Crystal; Space group; Theory; Remark; Result
Cs₂ZnRu(CN)₆; Fm3̄m, cubic; DFT-r2SCAN; "has imaginary modes; without LO-TO splitting"; highest zone-center phonon frequency 2212 cm-1
CdBeTe2; Pmc21; r2SCAN+rVV10 and r2SCAN; -; "elastic constant (C11) 78.3 GPa; elastic constant (C12) 35.1 GPa; elastic constant (C13) 25.5 GPa; elastic constant (C22) 87.7 GPa; elastic constant (C23) 32.5 GPa; elastic constant (C33) 102 GPa"
bismuth titanate; Pc, monoclinic; DFT-r2SCAN; signs depend on the cell's orientation; "piezoelectric stress coefficient (e11) -0.89 C/m²; piezoelectric stress coefficient (e12) 1.19 C/m²; piezoelectric stress coefficient (e13) 1.09 C/m²; piezoelectric stress coefficient (e15) -0.16 C/m²; piezoelectric stress coefficient (e24) -4.95 C/m²; piezoelectric stress coefficient (e26) 0.54 C/m²"
lithium hafnate; C2/c, monoclinic; DFT-HSE06; -; "electronic permittivity 3.57; refractive index 1.89; birefringence 0.110; reflectance below the gap 0.095; electronic polarisability 6.57 Å³ per formula unit"